Simulation summary

Task: estimate the rev-vdW-DF2 result for the (110) facet of tetragonal MgSc3Ir2 [P4/mmm] (6.6 Å film) (remark: doubtful: it includes the strain energy of another functional's geometry).
Answer: surface energy 1.51 J/m²